Formula  Case  Functional  Remark  Result
pristine rhodium (111) substrate  C atom (bonded to O and 2 C, and to Rh of the surface; C-O 1.40 Å, C-C 1.44 to 1.51 Å, C-surface Rh 2.08 Å) of intact adsorbed hexafluoroacetylacetone (enol), coverage 1.01 per nm²  r2SCAN+rVV10  -  perpendicular height above the outermost heavy atom of the adsorbate-free substrate 2.2 Å
SiCl$_4$ adsorbed on the clean Cu(111) surface  coverage 1.14 per nm², reacted: split into SiCl3 (on Cu) and Cl (on Cu), 1 Si-Cl bond opened  vdW-DF2  the same calculation in r2SCAN+rVV10 missed its lab check; other products may be lower  adsorption energy of the reacted state relative to the gas-phase molecule (negative if exothermic) -0.62 eV
monoclinic (P21/c) Hf0.5Zr0.5O2 with Al on 12.5% of the cation sites, Si on 6.25% of the cation sites and compensating vacancies on 3.12% of the O sites  stress-free, one quasi-random Hf13Zr13Al4Si2O62 cell  r2SCAN+rVV10  -  mean q$_B$(Al) 2.59 e; mean q$_B$(Hf) 2.72 e; mean q$_B$(Zr) 2.68 e; mean q$_B$(Si) 3.31 e; mean q$_B$(O) -1.41 e
K adatom on a free-standing 1T-PtSe$_2$ monolayer containing a single top-layer Se vacancy  -  r2SCAN+rVV10  not checked against measurements; may not be converged  through-sheet diffusion barrier from above, starting at the landing site 4.37 eV; E$_a$ for penetration of the sheet from below, from the landing site 4.01 eV